scalar-relativistic r²SCAN gives an isolated neutral Ti–Fe atom pair (lowest unrestricted SCF solution located) a net unpaired electron count at an internuclear distance of 0.5 Å of 2, a net unpaired electron count at an internuclear distance of 0.6 Å of 0.00, a net unpaired electron count at an internuclear distance of 0.7 Å of 0.00, a net unpaired electron count at an internuclear distance of 0.8 Å of 0.00, a net unpaired electron count at an internuclear distance of 0.9 Å of 0.00 and a net unpaired electron count at an internuclear distance of 1 Å of 0.00. r²SCAN ΔSCF on r²SCAN+rVV10 geometries predicts that a surface Al atom (bonded to 6 Ru and 2 Al, and to F of the adsorbate; level with the adsorbate-free surface's top heavy atom; one of 2 alike) beside reacted NF3 (split into N (on Al and Ru) and 3 × F (on Al and Ru)) on clean RuAl(110) slab (surface coverage 1.00 nm⁻²) (remark: its lab check passed, but had no case like this; other products may be lower) has an Al 2p3/2 binding energy shift relative to the substrate peak of 0.65 eV, an initial-state contribution to the substrate-referenced aluminum 2p3/2 binding-energy shift of 0.62 eV and a final-state component of the Al 2p3/2 CLS (referenced to the substrate line) of 0.03 eV. transition-state theory on rev-vdW-DF2//r²SCAN+rVV10 (no better than guessing on published processes) gives the initial uptake of Hf(NO3)4 with no inhibitor on pristine Cu(111) against a methylated amorphous SiO2 model of SiOCH bearing 2.8 Si-CH3 and 1.4 OH groups per nm² (at 10 Pa precursor) (remark: this method missed its lab check on sticking probabilities; first steps on ideal surfaces, not a film's selectivity; one patch of a glass that a learned potential made; the slab may have a lower form; this approach missed its lab check on selectivity; uptake on Cu(111) may be too high; uptake on SiOCH may be too high) a log10 of the Cu(111)/SiOCH uptake rate ratio at 150 °C of 2.7, a log10 of the Cu(111)/SiOCH uptake rate ratio at 250 °C of 3.5 and a log10 of the Cu(111)/SiOCH uptake rate ratio at 350 °C of 4.0. r²SCAN + dilute-defect thermodynamics gives a niobium-on-aluminum antisite in Al3Nb intermetallic (I4/mmm) (multiplicity 2, point symmetry D_4h, Strukturbericht D0_22) (remark: not checked against measurements) an effective formation energy at 300 °C in the stoichiometric crystal of 1.86 eV, an apparent defect formation energy at 300 °C, 0.2 at.% excess Al of 4.35 eV and an apparent defect formation energy at 300 °C, 0.2 at.% excess Nb of 0.00 eV.